Formula  Space group  Case  Method  Remark  Result
3C-SiC  F-43m  Be on Si's site, 3C polytype, charge -1, spin 1/2, about C3v symmetry, nucleus: C with 3 Si at 1.86 Å, with the most spin  r2SCAN on HSE06 geometries  in a test radical the isotropic part was over 25% off the all-electron value  isotropic ¹³C hyperfine coupling a 113 MHz; axial ¹³C hyperfine coupling b (A∥ = a + 2b) 52.8 MHz
cubic carbon  Fd$\bar{3}$m  complex formed by a substitutional Mg dopant and a substitutional O dopant ($\mathrm{Mg_{C}}$–$\mathrm{O_{C}}$), charge -1, spin 1/2, about Cs symmetry, nucleus: C with 3 C at 1.48 to 1.50 Å and 1 Mg at 2.55 Å, with the most spin  hybrid DFT (HSE06)  -  isotropic ¹³C hyperfine coupling a 152 MHz; axial ¹³C hyperfine coupling b (A∥ = a + 2b) 77.8 MHz; net spin on the atom (in its Voronoi cell) 0.662 electrons; net s spin on the atom (in its PAW sphere) 0.035 electrons; net p spin on the atom (in its PAW sphere) 0.424 electrons